Compound	Space group	Method	Calculated smallest direct gap [eV]
Al4PAsSb2	Pmm2, No. 25	HSE	1.605